Q: What does r2SCAN meta-GGA give for vacancy-mediated migration of Bi in CuAl₂ in I4/mcm, no. 140 (Al-site substitutional–vacancy pair, vacancy also on the Al site) (remark: not checked against measurements)?
A: The solute-vacancy binding energy (positive if they attract) is 0.68 eV.

Task: estimate the r2SCAN ΔSCF result for Zn_{Cu}–Na_{Cu} in cuprite (Cu₂O) (charge -1, atom: Zn with 2 O at 2.05 Å and 4 Cu at 2.44 to 2.62 Å, part of the defect) (remark: such values missed their lab check, which had only other elements).
Answer: initial-state part of the Zn 2p shift (relative to Zn on Cu's site at charge +1) -2.05 eV

Q: What does PW6B95-D3(BJ)//ωB97X-D3(BJ) give for the gas-phase proton-transfer reaction InF₃ + PH₃ → In(PH₂)F₂ + HF (remark: the same calculation in ωB97M-V missed its lab check on activation energies)?
A: The activation enthalpy at 298 K (from separated reactants, singlet path) is 5.6 kJ/mol.

Q: What does HSE06 on r2SCAN+rVV10 geometries give for polar orthorhombic (Pca21) HfO2 with Al on 6.25% of the cation sites and Ta on 6.25% of the cation sites (clamped to the polar phase's (001) plane at 0% biaxial strain, in its own lowest orientation, one quasi-random Hf28Al2Ta2O64 cell) (remark: not checked against measurements)?
A: The computed band gap (counting any defect levels) is 5.43 eV.

Q: What does r2SCAN meta-GGA give for the chlorine-on-oxygen substitutional defect in amorphous indium-gallium-zinc oxide (In:Ga:Zn molar ratio of 3:2:1) (O site, originally CN = 4 with r(O–Ga) = 1.88, 1.89 Å and r(O–In) = 2.25, 2.29 Å, EC − EF = 0, w.r.t. ½Cl₂ and ½O₂) (remark: a learned potential made the glass; not checked against measurements; one site in one model; includes a lasting rearrangement of the glass)?
A: The formation energy (charge +1) is 1.95 eV.

Q: What does RPBE//r2SCAN+rVV10 give for the reaction O(g) → O(surface) on initially bare Si-Co-Si-trilayer-terminated CoSi₂(111) after adsorption of 3.6 O per nm² (lateral cell area of 1.10 nm²) (remark: not checked against measurements; a rebuilt layer, which a real surface needn't reach)?
A: The mean reaction energy (from zero up to this coverage) is -6.01 eV.

Q: What does B3LYP-D4/C-PCM give for the first intermediate of In–As bond scission in In(OH)₂(H₂O)-AsH₂ (InAs cluster model) by HF in water (4 further explicit waters, etchant at 1 mol/L, a path on which the metal first binds the new group; at this point: with the bond whole and a new group other than water on the metal)?
A: The In-As distance (bond to the leaving group) is 2.587 Å, the In-F distance (new bond) is 2.581 Å and the angle between the new bond and the bond to the leaving group is 89 degrees.

Task: estimate the RPBE//rev-vdW-DF2 result for N₂H₄ adsorbed on the (211) surface of rhodium precovered with 1.7 hfac per nm² (1.78 nm² cell, hfac: hexafluoroacetylacetonate) (remark: the same calculation in rev-vdW-DF2 missed its lab check on clean surfaces; the layer rearranges into a higher form than its reference, and a lower one may exist; the layer has a lower arrangement that the search missed; the search may have missed a lower arrangement of the layer).
Answer: adsorption energy (negative if bound) -0.97 eV

Task: estimate the r2SCAN meta-GGA result for interstitially incorporated Au in amorphous Ir₄₅Ta₅₅ (optimized from starting points in the largest free-volume pockets, avg. over sites) (remark: this method missed its lab check; a learned potential made the glass; single hops understate the barrier to diffusion).
Answer: barrier of the easiest single hop 1.75 eV

Q: What does optB88-vdW//rev-vdW-DF2 give for the reaction Al(N(CH3)2)2* → Al(N(CH3)2)* + N(CH3)2* on Al/Rh-terminated RhAl(110) precovered with 11.9 Al per nm² (simulation cell of 1.01 nm² in the surface plane) (remark: this method puts whole depositions too far uphill)?
A: The reaction energy (each species adsorbed separately) is -0.15 eV.

Task: estimate the LAK on r2SCAN geometries result for a Zn atom (bonded to 4 O; 3.76 Å from the defect) at an O vacancy (charge 0; the missing O was bonded to 1 Ga and 3 Zn; nearest metals Zn at 1.4 Å, Ga at 1.7 Å, Zn at 2.5 Å, Zn at 2.7 Å and Zn at 2.8 Å) in amorphous ternary oxide containing gallium and zinc in a mole ratio of 1 to 2 (remark: such values missed their lab check; a learned potential made the glass).
Answer: quadrupole coupling C_Q of ⁶⁷Zn 17.8 MHz

Q: What does RPBE//rev-vdW-DF2 give for the surface step SiH₃Cl* → SiH₂Cl* + H* on the Si-terminated (011) facet of MnP-structured RhSi (axis convention b < a < c) at 12.6 Si/nm² precoverage (simulation cell of 1.58 nm² in the surface plane) (remark: not checked against measurements; the search may have missed a lower arrangement of the layer)?
A: The reaction energy (each species adsorbed separately) is -0.74 eV.

Q: What does r2SCAN+rVV10//rev-vdW-DF2 give for the reaction SiBrI2* → SiI2* + Br* on Si-terminated Mo5Si3(110) (remark: the same calculation in rev-vdW-DF2 missed its lab check; further bonds break past the saddle)?
A: The activation barrier from the adsorbed reactant is 0.16 eV.

Q: What does RPBE give for a 2-atom iron cluster on oxygen-covered Ru(0001) (1/4 monolayer, hcp hollows, 2×2) (lowest-energy isomer located, incl. any surface reaction) (remark: the same calculation in r2SCAN+rVV10 missed its lab check; it reacts with the surface, and a lower structure may well be missing)?
A: The binding energy per atom against isolated adatoms (positive if bound) is 0.91 eV, the energy per atom relative to the bulk metal is 0.40 eV and the binding energy per atom against free atoms (positive if bound) is 3.87 eV.

Q: What does LAK on r2SCAN geometries give for an O atom (bonded to 1 Ga and 2 Zn; to 2 Ga and 1 Zn without the defect; 3.86 Å from the defect) at an O vacancy (charge 0; the missing O was bonded to 2 Ga and 1 Zn; nearest metals Ga at 1.6 Å, Ga at 1.7 Å, Zn at 2.6 Å, Ga at 3.0 Å and Ga at 3.3 Å) in amorphous Ga-Zn oxide (Ga:Zn = 5:1) (remark: such values missed their lab check; a learned potential made the glass)?
A: The quadrupole coupling C_Q of ¹⁷O is 3.99 MHz.

Q: What does optB88-vdW//rev-vdW-DF2 give for the reaction Si3H8* → SiH3SiHSiH3* + H* on Si-terminated NiSi2(111) precovered with 7.8 CO per nm² (1.15 nm² cell) (remark: the same calculation in rev-vdW-DF2 missed its lab check on clean surfaces' barriers; the surface itself rearranges; the layer rearranges into a lower form than its reference; an adsorbed state may be short-lived; the layer has a lower arrangement that the search missed; counts from the reactant's rearranged layer; the top may be too high, as its layer is in a higher form than the reactant's; the layer is metastable)?
A: The activation barrier from the adsorbed reactant is 0.56 eV.

Q: What does RPBE//rev-vdW-DF2 give for NH₃(ads) on CN-precovered Ir(111) with a CN areal density of 6.8 × 10^14 cm⁻² (simulation cell of 1.03 nm² in the surface plane) (remark: the same calculation in rev-vdW-DF2 missed its lab check on clean surfaces; the search may have missed a lower arrangement of the layer)?
A: The adsorption energy (negative if bound) is -1.48 eV and the change in adsorption energy from the clean surface (positive if weaker) is -0.74 eV.

Q: What does r2SCAN+rVV10 give for the ligand transfer F* + SOCl2 → Cl* + SOFCl, which hands Cl to a top Li atom (originally bonded to 5 F) on (100) surface of LiF (lateral cell area of 1.18 nm²)?
A: The length of the new Cl-Li bond in the product is 2.37 Å.

Task: estimate the B3LYP-D4/C-PCM result for the second intermediate in the aqueous cleavage of the Ge-Ge bond of Ge(OH)F2-GeH3 (a cluster model of germanium) by F⁻ (3 further explicit waters, etchant at 1 mol/L, associative path; at this point: with the bond broken and a new group on the center).
Answer: Ge-Ge distance (bond to the leaving group) 4.405 Å

Task: estimate the PBEsol on r2SCAN+rVV10 geometries result for (001)-oriented polar orthorhombic Hf₀.₅Zr₀.₅O₂ (space group Pca2_1) between short-circuited titanium-terminated TiN(111) electrodes (tFE = 10 cation layers, ordered cations, B1-TiN strained to the FE lattice, abrupt monodomain model, P vs. cubic fluorite) (remark: the same calculation in HSE06 missed its lab check; the film became distorted at an interface).
Answer: electron barrier (interface that the polarization points toward) 0.33 eV

Task: estimate the DD-PBE0 on r2SCAN+rVV10 geometries result for Sr-deficient perovskite SrZrO₃ with 1 Sr-site vacancy and 2 Sr-site Gd per 8 f.u. (configuration: lowest-energy found, stress: none, space group: Pm) (remark: not checked against measurements; 4f levels left out).
Answer: computed band gap 5.86 eV

Task: estimate the HSE06 ΔSCF on r2SCAN+rVV10 geometries result for a surface Al atom (bonded to 3 N, and to Br of the adsorbate; 1.8 Å below the adsorbate-free surface's top heavy atom) beside intact adsorbed HBr on AlN(0001), with three F for every four top Al atoms (coverage 1.00 per nm²) (remark: its lab check passed, but had no case like this; the slab has an unscreened polarization field; the slab's own field lowers the top's lines by roughly 0.55 eV against the substrate's; its calibration, in a metal, may not carry over; at best metastable, as a reacted form is lower; a bond of the surface opens).
Answer: core-level Al 2p3/2 binding energy (from the vacuum level of the adsorbate-free surface, calibrated to one measured line) 80.36 eV

Q: What does PBEsol on r2SCAN+rVV10 geometries give for a ferroelectric o-phase (Pca21) ZrO₂ (111) layer between two grounded Ru (0001) contacts (6 cation planes thick, hcp Ru strained to fit the film, abrupt single-domain model, polarization counted from cubic fluorite, with 1/2 H added for each outermost cation at its top interface) (remark: not checked against measurements; such voltages were far off in lab checks, mostly with the wrong sign)?
A: The built-in voltage (top electron barrier minus bottom, at zero displacement field) is -0.03 V.

Q: What does ωB97X-D3(BJ) give for TaBr₅ + CH₃CH(CH₃)OH → Ta(CH₃CH(CH₃)O)Br₄ + HBr (protonolysis, gas phase)?
A: The reaction entropy at 298 K and 1 bar is -13.0 J/(mol K) and the zero-point contribution to the reaction enthalpy is -10.9 kJ/mol.